MnCoAs in P4/nmm, no. 129, under biaxial strain of -1% in the (001) plane
functional: PBEsol
calculated band gap: 0.00 eV

ordered Na0.5Li0.5NbO3 in R3, no. 146, uniaxial [0001] strain of -1.5%
functional: r2SCAN
calculated band gap: 3.58 eV